Computed values

We ran VASP (PBEsol) on AlSb, doped with 10^20.1 cm⁻³ Hg, grown at 900 °C with anion share 0.95 and found that its log10 of the holes per cm³ is 20.10 and its supersaturation is 0.0336 eV.